Calculated properties

hexagonal GaN, Li atom occupying a Ga lattice site neighboring the Li interstitial, charge 0, spin 1/2, about Cs symmetry, nucleus: Ga with 4 N at 1.91 to 1.97 Å and 1 Li at 2.62 Å, 1.97 Å from the atom with the most spin, mean of 2 alike
functional: r²SCAN on HSE06 geometries
⁶⁹Ga quadrupole coupling constant: 18.0 MHz
local spin population from Voronoi analysis: -0.005 electrons